Calculated properties

CH2CHCC* → CHCHCC* + H* on Ru(10-15) / RPBE//rev-vdW-DF2 / E_TS − E_IS, with the adsorbed reactant as initial state: 0.81 eV
reaction ZrCpCl2* → ZrCpCl* + Cl* on Si-terminated ZrSi2(021) (axes c < a < b) / harmonic transition-state theory on optB88-vdW//rev-vdW-DF2 (remark: the same calculation in rev-vdW-DF2 missed its lab check on barriers) / log10 of the forward rate coefficient in s⁻¹ at 200 °C: 4.2 / log10 of the forward rate coefficient in s⁻¹ at 300 °C: 5.7 / log10 of the forward rate coefficient in s⁻¹ at 400 °C: 6.8 / log10 of the reverse rate constant in s⁻¹ at 300 °C, per site at unit coverages: 7.0
CsCl-type IrAl Σ3 (441)/(225)[1-10] asymmetric tilt boundary / LAK + Landauer transport (remark: the same calculation in r2SCAN missed its lab check on pure metals' clean boundaries; may not be converged) / specific resistance: 10.2 fΩ m² / 1 − T̄ for electrons incident from the (441) grain (T̄ = mean transmission probability): 74.1 % / 1 − T̄ for electrons incident from the (225) grain (T̄ = mean transmission probability): 74.3 % / Landauer conductance per unit area: 0.07284 ×10¹⁵ S/m²
a-SiO2 with a surface OH coverage of 4.1 per nm², inhibitor layer of trimethoxy(phenyl)silane (bound by SiPh(OMe)3 + H* → SiC8H11O2* + CH4O), 1.45 nm² surface unit cell / HSE06-D3(BJ)//r²SCAN+rVV10 (remark: r2SCAN+rVV10 missed its lab check on layers' densities and losses; one patch of a glass that a learned potential made; the slab has a lower form; this layer may not form) / differential adsorption reaction energy per molecule, 0 → 0.7 molecules/nm² (negative = exothermic): -1.12 eV / differential adsorption reaction energy per molecule, 0.7 → 1.4 molecules/nm² (negative = exothermic): -0.81 eV / differential adsorption reaction energy per molecule, 1.4 → 2.1 molecules/nm² (negative = exothermic): -0.80 eV / differential adsorption reaction energy per molecule, 2.1 → 2.8 molecules/nm² (negative = exothermic): -0.24 eV
CH3CHCH2* dissociation to CH3CHCH* + H* on the Al3Sc(111) surface exposing both Al and Sc / r²SCAN+rVV10//rev-vdW-DF2 (remark: not checked against measurements) / reaction energy with each species adsorbed separately: 0.11 eV
isolated system of one neutral selenium atom and one neutral bromine atom, lowest state found, referenced to the free atoms / scalar-relativistic CCSD(T) (remark: not checked against measurements) / interaction energy at a separation of 1.2 Å: 62.46 eV / interaction energy at a separation of 1.3 Å: 40.36 eV / interaction energy at a separation of 1.4 Å: 25.39 eV / interaction energy at a separation of 1.5 Å: 15.32 eV / interaction energy at a separation of 1.6 Å: 8.624 eV / interaction energy at a separation of 1.8 Å: 1.410 eV
isolated system of one neutral gallium atom and one neutral ruthenium atom, lowest state found, referenced to the free atoms / scalar-relativistic ωB97M-V (remark: not checked against measurements) / interaction energy at a separation of 1.3 Å: 36.06 eV / interaction energy at a separation of 1.4 Å: 22.23 eV / interaction energy at a separation of 1.5 Å: 13.06 eV / interaction energy at a separation of 1.6 Å: 7.014 eV / interaction energy at a separation of 1.8 Å: 0.859 eV / interaction energy at a separation of 2 Å: -1.275 eV
amorphous In-Ga-Zn-O (In:Ga:Zn = 2:2:1), In atom (bonded to 5 O; to 4 O without the defect; 3.01 Å from the defect) at interstitial H (charge +1; as a hydroxyl; nearest metals Ga at 2.4 Å, In at 2.6 Å, In at 2.7 Å, In at 3.0 Å and Ga at 3.3 Å) / r2SCAN (remark: such values missed their lab check, which had only other elements; a learned potential made the glass; includes a lasting rearrangement of the glass) / ¹¹⁵In quadrupolar coupling constant C_Q: -218 MHz / electric field gradient asymmetry parameter: 0.81
6-atom Ni cluster on the bare TiN(100) surface, lowest-energy structure found, unreacted with the surface / r²SCAN+rVV10 (remark: this method missed its lab check) / energy gain per atom on clustering of isolated adatoms (positive if clustering is favourable): 1.04 eV / energy to remove one atom from the cluster as an isolated adatom: 1.07 eV / energy per metal atom referenced to the bulk phase of the metal: 1.15 eV / binding energy per atom relative to free atoms (positive = bound): 3.70 eV / dissociation energy into adsorbed 4-atom and 2-atom clusters: 1.49 eV / dissociation energy into adsorbed 3-atom and 3-atom clusters: 1.98 eV
amorphous In-Ga-Zn-O (In:Ga:Zn = 1:1:2), In atom (neighbours O at 2.09, 2.12, 2.14 and 2.20 Å; H at 1.85 Å; nearest metal Zn at 2.97 Å; 1.85 Å from the defect) at an O vacancy holding one H (charge +1; as H on metal; the missing O was bonded to 1 In, 1 Ga and 2 Zn; nearest metals Zn at 1.6 Å, In at 2.0 Å, Ga at 2.5 Å, Zn at 3.1 Å and Zn at 3.3 Å) / LAK ΔSCF on r²SCAN geometries (remark: not checked against measurements; a learned potential made the glass; includes a lasting rearrangement of the glass; without the cell's charged background, about 0.2 eV higher per unit of positive charge) / core-electron binding energy shift ΔCEBE of In 3d from the In mean in the defect-free film: 0.01 eV
one S atom on free-standing monolayer h-BN with a divacancy / r²SCAN+rVV10 (remark: r2SCAN+rVV10 missed the one such barrier measured; bonds of the sheet break open; the top is no saddle, but the path's highest minimum) / energy of the penetration transition state with respect to the isolated atom: -6.74 eV / energy relative to an adatom on the pristine sheet (at the transition state for passing through): -5.99 eV
ZnTe [F-43m], Ge on Te's site, in the growth that favours it most, with chemical potentials relative to the elements of 0 eV for Ge and -1.07 eV for Te / r²SCAN+rVV10 with HSE06 band edges (remark: not checked against measurements) / E_f(q = +1, E_F = E_VBM): 1.88 eV / E_f(q = 0, E_F = E_VBM): 2.13 eV / E_f(q = -2, E_F = E_VBM): 3.98 eV
P42/nmc-phase Hf0.5Zr0.5O2 with 6.25% Gd and 6.25% Ga cation substitution, compensated by vacancies on 3.12% of the O sites, fully relaxed, single Hf14Zr14Gd2Ga2O62 SQS / HSE06 (remark: not checked against measurements) / shortest lattice parameter of the pseudocubic cell: 5.084 Å / median of the three pseudocubic lattice parameters: 5.124 Å / longest pseudocubic lattice constant: 5.125 Å
surface reaction Mo(NH2)(CO)(ads) → Mo(NH2)(ads) + CO(ads) on Mo/N-terminated β-Mo2N(001) / harmonic transition-state theory on optB88-vdW//rev-vdW-DF2 (remark: the same calculation in rev-vdW-DF2 missed its lab check on barriers; a lower minimum than the products' lies just after the saddle) / log10 of the reverse rate constant in s⁻¹ at 300 °C, per site at unit coverages: 11.5
amorphous InGaZnO4 of low density (5.53 g/cm³), O atom (bonded to 1 In, 1 Ga and 2 Zn at 1.88 to 2.37 Å), defect-free, quenched sample 3 / r²SCAN with semicore states (remark: such values missed their lab check; a learned potential made the glass; the sign means little, as η is near 1) / ¹⁷O quadrupole coupling C_Q (eQV_zz/h): -3.88 MHz
beta-Ga2O3 [C2/m], C on O's site, threefold (two tetrahedral Ga neighbors) O site, charge +4, C relaxed off the site, like an interstitial beside a vacancy / PBEsol (remark: rough, as an atom is too loosely held to be harmonic) / C–O stretching force constant for the nearest O among the neighbors of C and of its initial site: 48.9 eV/Å² / C–O stretching force constant for the 2nd nearest O atom among the neighbors of C and of its initial site: 21.6 eV/Å² / C–Ga stretching force constant for the nearest Ga among the neighbors of C and of its initial site: 8.3 eV/Å² / C–Ga stretching force constant for the 2nd nearest Ga atom among the neighbors of C and of its initial site: 3.7 eV/Å² / radial force constant for the 3rd shortest C–Ga contact (counting Ga atoms neighbouring C or its unrelaxed site): 0.3 eV/Å²
4H-silicon carbide, point defect Sn_C, 4H, hexagonal carbon site, +1 charge state with 1 unpaired electron, defect density 1e20 cm⁻³, electron-phonon scattering neglected, isotropic average / HSE06 (partly with r²SCAN force constants) + T-matrix and Boltzmann transport (remark: the same calculation in r2SCAN missed its lab check on dopants that give free carriers; the defect's scattering is probably a little low; leaves out scattering by the defect's spin or reorientation; rough, as its electronic state depends on the k-points) / reduction in lattice thermal conductivity at 300 K: 75 % / added lattice thermal resistivity Δ(1/κ_L) at 300 K: 6.2 m K/kW
hydrogen-terminated silicon (111) with one Si-H bond per top-layer atom, etch step (*Si)3Si• + NF3(g) → (*Si)3SiF + NF2(g) (the dangling bond taking F from NF3), 1.15 nm² supercell / transition-state theory on HSE06-D3(BJ)//r²SCAN+rVV10 with a CCSD(T) cluster correction (remark: this method missed its lab check on barriers; semilocal DFT tends to lower or remove radicals' barriers) / log10 of the rate of passage through the TS in s⁻¹ per free site from the gas-phase reactant at 1 Torr and 25 °C: -1.7 / log10 of the rate of passage through the TS in s⁻¹ per free site from the gas-phase reactant at 1 Torr and 250 °C: 0.4 / log10 of the rate of passage through the TS in s⁻¹ per free site from the gas-phase reactant at 1 Torr and 600 °C: 1.7 / log₁₀[k(25 °C)/s⁻¹] for reaction from the adsorbed complex: 7.2
β-Ga2O3 (space group C2/m) doped with 1.6×10²¹ cm⁻³ Al (4.17% substitution on the Ga sublattice), charge-neutral periodic doping, site bonded to 6 oxygen atoms, cell fixed to the undoped r2SCAN lattice, dopant site symmetry m, no spin-orbit interaction / HSE06 on r²SCAN geometries (remark: not checked against measurements; another form is close in energy, and other methods may prefer it) / folding-corrected conduction band slope dE/dk relative to the undoped band's, at the energy one electron per dopant would fill up to: 0.99 / conduction-band unfolding weight at the nominal Fermi energy for one electron per impurity: 99 % / Al contribution to the conduction band at the energy reached by filling it with one electron per dopant: 0.7 % / replaced-atom character of the undoped conduction band at the energy corresponding to a filling of one electron per dopant: 2.1 %
cubic Y2O3 [Ia-3], interstitial Ta, in the growth that favours it most, with chemical potentials relative to the elements of 0 eV for Ta / r²SCAN with HSE06 band edges (remark: a lower state may be missing; an unsure finite-size correction; not checked against measurements) / E_f(q = +5, E_F = E_VBM): -11.30 eV / E_f(q = +4, E_F = E_VBM): -8.53 eV / E_f(q = +3, E_F = E_VBM): -5.46 eV / formation energy for E_F in the middle of the band gap: 2.77 eV
free-standing rock-salt (Fm-3m) MgO(210) slab with 16 cation layers, unpassivated / r²SCAN+rVV10 (remark: not checked against measurements) / average Bader charge per cation in cation layer 7 from each surface, both sides averaged: 1.67 e / average Bader charge per cation in cation layer 8 from each surface, both sides averaged: 1.67 e
RuAl [Pm-3m], B trapped at a vacancy of Ru / RPBE on rescaled r²SCAN geometries (remark: not checked against measurements) / log10 of the vacancy concentration per host atom required to trap 50% of the B at 100 °C: -10.9 / log10 of the vacancy concentration per host atom required to trap 50% of the B at 400 °C: -6.9 / log10 of the vacancy concentration per host atom required to trap 50% of the B at 800 °C: -5.1
non-crystalline In-Zn oxide of metal composition In:Zn = 1:5, H atom (neighbours Zn at 1.69 Å (which has 3 O), Zn at 1.76 Å (4 O); nearest O at 2.41 and 2.55 Å) at an O vacancy holding one H (charge 0; as H on metal; the missing O was bonded to 1 In and 2 Zn; nearest metals In at 1.7 Å, Zn at 2.2 Å, Zn at 2.5 Å, Zn at 2.6 Å and Zn at 3.1 Å) / HSE06 on r²SCAN geometries (remark: not checked against measurements; a learned potential made the glass; this form is never the stable one in HSE06) / ¹H isotropic hyperfine parameter a: 56.7 MHz / ¹H hyperfine coupling tensor principal component (smallest in magnitude): 55.0 MHz / principal hyperfine parameter A_ii of ¹H (second largest in magnitude): 55.3 MHz / strongest principal hyperfine coupling to the hydrogen-1 nucleus: 59.9 MHz
isolated system of one neutral zinc atom and one neutral indium atom, lowest state found, referenced to the free atoms / scalar-relativistic MP2 (remark: not checked against measurements) / interaction energy at a separation of 1.4 Å: 27.52 eV / interaction energy at a separation of 1.5 Å: 18.15 eV / interaction energy at a separation of 1.6 Å: 11.97 eV / interaction energy at a separation of 1.8 Å: 5.067 eV / interaction energy at a separation of 2 Å: 1.983 eV / interaction energy at a separation of 2.2 Å: 0.601 eV
SiFI adsorbed on Ru/Si-terminated CsCl-type RuSi(110) / RPBE//rev-vdW-DF2 (remark: the same calculation in rev-vdW-DF2 missed its lab check) / formation energy w.r.t. HF(g) + SiH4(g) + HI(g) + H2(g): -2.24 eV
loss of H⁺ from the neutral complex [TaF3(OH)2(H2O)] to give [TaOF3(OH)(H2O)]⁻ in water / LC-ωPBE-D3(BJ)/SMD//B3LYP-D4 with no outer waters and a literature proton hydration energy (remark: the same calculation in ωB97M-V/SMD missed its lab check; the method's mean absolute error on like measurements is 4.1 log units) / negative base-10 logarithm of the acid dissociation constant at 25 °C: 1.2
the 180° domain wall on (11-20) in wurtzite InN, the armchair inversion boundary, at -2% biaxial strain across the polar axis / LDA on r²SCAN+rVV10 geometries (remark: not checked against measurements; one structure has almost no gap) / DW energy: 297.3 mJ/m² / Peierls barrier of the domain wall per unit area: 271.0 mJ/m²
freestanding polar orthorhombic (Pmn2_1) HfO2 (100) slab with 3 cation layers, indices in the a, b, c = 3.4, 5.1, 3.8 Å setting, adsorbate-free / r²SCAN+rVV10 (remark: the same calculation in HSE06 missed its lab check; it may have no barrier to the lower form; only metastable; the k-mesh can miss a band edge) / mean bulk-based ionization potential (IP) of the top and bottom surfaces: 5.99 eV
GaN (gallium(III) nitride), point defect N_i, charge 0, spin 1/2, about Cs symmetry, nucleus: Ga with 4 N at 1.92 to 1.95 Å, 4.56 Å from the atom with the most spin, mean of 2 alike / HSE06 / e²qQ/h for ⁶⁹Ga: 5.17 MHz / asymmetry parameter η: 0.67 / Voronoi spin population of the atom: 0.002 electrons / p contribution to the site's PAW-sphere spin magnetisation: 0.001 electrons
Ru_3 cluster on α-Al2O3(0001) hydroxylated with 15.3 bridging OH per nm², lowest-energy structure found, unreacted with the surface / rev-vdW-DF2 (remark: the same calculation in r2SCAN+rVV10 missed its lab check; rests on an intact structure that is metastable against reacting with the surface) / energy gain per atom on clustering of isolated adatoms (positive if clustering is favourable): 2.31 eV / energy to remove one atom from the cluster as an isolated adatom: 3.11 eV
the gas-phase dissociative ionization e⁻ + InHF2 → InHF + F⁺ + 2 e⁻ / CCSD(T)//ωB97X-D3(BJ) (remark: not checked against measurements) / thermochemical threshold at 0 K: 22.14 eV
amorphous In-Ga-Zn oxide (In:Ga:Zn = 1:2:1), O atom (bonded to 2 Ga and 1 Zn at 1.85 to 1.96 Å), defect-free, quenched sample 3 / LAK on r²SCAN geometries (remark: such values missed their lab check; a learned potential made the glass) / ¹⁷O quadrupole coupling C_Q (eQV_zz/h): 5.79 MHz